First-principles data

r²SCAN+U predicts that the (111) surface of double perovskite Ba2MnWO6 (Fm-3m) (ending in half a plane of Mn over BaO3, from the bulk band edges) has an electron affinity (EA) of 1.1 eV.